formula & symmetry & system & functional & remark & result \\
\hline
Ba2SnTiO6 & Fm-3m & P = 5 GPa & GW (G₀W₀@PBE) & - & theoretical minimum direct band gap 4.829 eV \\
Rh3Al4 & Cm & - & PBE & doubtful: it includes the strain energy of another functional's geometry & heat of formation -0.7 eV atom⁻¹ \\
copper iodide & - & free-standing 2D crystal, uniaxial strain of -1.5% in the sheet plane, transverse to the shortest primitive vector & RPBE & - & theoretical electronic band gap 2.3 eV \\
manganese(II) sulfide & P63/mmc & under uniaxial strain of -2.4% in the [11-20] direction & WC & - & net magnetization 0.0 μB/atom \\